PBEsol predicts that ScS2 [#14] has an average nearest-neighbor distance at the 9-coordinate Sc site of 2.718 Å.